CdI2-type platinum diselenide, +2.4% (0001) biaxial strain, out-of-plane dimension fixed / DFT (LDA) / density of states within about 0.2 eV of the Fermi level: 0.259 states/eV per atom
Cu$_{4}$In$_{3}$Sn [Pmm2, orthorhombic], +2% strain along [100], no Poisson relaxation / DFT-PBEsol / density of states within about 0.2 eV of the Fermi level: 0.321 states/eV per atom / energy relative to the unstrained cell: 2.213 meV/atom / uniaxial stress, positive in tension: 1.907 GPa
TiVCSn [P3m1, trigonal], constrained to the GeVCSn lattice / DFT (LDA) / density of states within about 0.2 eV of the Fermi level: 1.202 states/eV per atom / mean Fermi velocity: 1.286 10⁵ m/s / spin polarisation near the Fermi level: -6.12 % / largest spin moment on one atom: 1.270 μB
Ni$_{3}$In$_{2}$Sb$_{2}$ [C2/m, monoclinic], -1.5% biaxial strain parallel to (001) / LAK / density of states within about 0.2 eV of the Fermi level: 0.398 states/eV per atom
NbMoPt6 [P-6m2], -1% uniaxial strain along [0001] / r2SCAN+rVV10 / density of states within about 0.2 eV of the Fermi level: 0.551 states/eV per atom
MnP-type nickel germanide, +0.75% biaxial strain parallel to (001) / DFT-PBE / density of states within about 0.2 eV of the Fermi level: 0.295 states/eV per atom / energy relative to the unstrained cell: 1.039 meV/atom / mean in-plane stress, positive in tension: 1.734 GPa
zinc silicon phosphide (ZnSiP$_{2}$) [P4/mmm, tetragonal] / DFT-PBEsol / density of states within about 0.2 eV of the Fermi level: 0.398 states/eV per atom
NiPt [Pm$\bar{3}$m, cubic] / WC / density of states within about 0.2 eV of the Fermi level: 1.715 states/eV per atom
NbSi$_{2}$CGe$_{2}$ [P3m1, trigonal], constrained to the ZrSi$_{2}$CGe$_{2}$ lattice / DFT-PBE / density of states within about 0.2 eV of the Fermi level: 0.414 states/eV per atom
TaZrC [P3m1] / DFT-PBEsol / density of states within about 0.2 eV of the Fermi level: 0.968 states/eV per atom / mean Fermi velocity: 2.892 10⁵ m/s
Ti$_{2}$IrPtSi$_{4}$ [Pm, monoclinic], sheared by +1.5% between the [010] and [100] axes / r2SCAN+D3(BJ)-ATM / density of states within about 0.2 eV of the Fermi level: 0.404 states/eV per atom
hafnium nitride (HfN) [Fm$\bar{3}$m, cubic], constrained to the TiN lattice / DFT-PBEsol / density of states within about 0.2 eV of the Fermi level: 0.242 states/eV per atom / mean Fermi velocity: 12.93 10⁵ m/s / shear modulus (Hill average): 269.9 GPa / Young's modulus (Hill average): 709.5 GPa / elastic constant C11: 1466 GPa / elastic constant C12: 222.0 GPa [experimental value: unstrained HfN (cubic, Fm-3m): shear modulus = 202 GPa; unstrained HfN (rock salt, Fm-3m): Young's modulus = 498 GPa (orientation average from single-crystal elastic constants)]
LaFe$_{2}$P$_{2}$ [I4/mmm, tetragonal] / DFT-PBEsol / density of states within about 0.2 eV of the Fermi level: 0.695 states/eV per atom / Drude plasma energy (mean over directions): 4.057 eV / Drude plasma energy (in the basal plane): 3.552 eV / Drude plasma energy (along c): 4.914 eV / resistivity times mean free path, ρλ (mean over directions): 11.29 10⁻¹⁶ Ω m² / resistivity times mean free path, ρλ (in the basal plane): 14.46 10⁻¹⁶ Ω m²
Co$_{4}$GeTi [P$\bar{6}$m2, hexagonal] / DFT (LDA) / density of states within about 0.2 eV of the Fermi level: 1.112 states/eV per atom / largest spin moment on one atom: 0.000 μB
Ti2WSi2Ge4 [C2] / DFT-PBEsol / density of states within about 0.2 eV of the Fermi level: 0.302 states/eV per atom
PbSiCSn [P3m1] / vdW-DF2 / density of states within about 0.2 eV of the Fermi level: 0.533 states/eV per atom
Ta$_{2}$NbP$_{3}$ [P$\bar{6}$, hexagonal] / revPBE / density of states within about 0.2 eV of the Fermi level: 0.414 states/eV per atom
NdLa [R$\bar{3}$m, rhombohedral], +1.5% (0001) biaxial strain, out-of-plane dimension fixed / DFT-PBE / density of states within about 0.2 eV of the Fermi level: 6.625 states/eV per atom / mean Fermi velocity: 0.814 10⁵ m/s / spin polarisation near the Fermi level: 78.14 % / largest spin moment on one atom: 3.325 μB / energy relative to the unstrained cell: 138.5 meV/atom / mean in-plane stress, positive in tension: 1.051 GPa
TaMoSe2Te2 [P-6m2] / SCAN / density of states within about 0.2 eV of the Fermi level: 0.777 states/eV per atom
Ca$_{2}$LaNbO$_{6}$ [P4/mmm, tetragonal] / BLYP / density of states within about 0.2 eV of the Fermi level: 0.175 states/eV per atom
ordered PdGe$_{0.25}$Si$_{0.75}$ [Pm, monoclinic], -3% biaxial strain parallel to (010) / DFT-PBE / density of states within about 0.2 eV of the Fermi level: 0.236 states/eV per atom / energy relative to the unstrained cell: 12.90 meV/atom / mean in-plane stress, positive in tension: -4.703 GPa
Ti$_{3}$MoN$_{2}$ [Imm2, orthorhombic] / DFT-PBEsol / density of states within about 0.2 eV of the Fermi level: 0.697 states/eV per atom
NaCl-type SmO, P = 12 GPa / PW91 / density of states within about 0.2 eV of the Fermi level: 3.156 states/eV per atom / mean Fermi velocity: 0.664 10⁵ m/s / spin polarisation near the Fermi level: 94.83 % / largest spin moment on one atom: 5.510 μB
SbB$_{3}$N$_{4}$ [Imm2, orthorhombic] / PBE+D3 / density of states within about 0.2 eV of the Fermi level: 0.208 states/eV per atom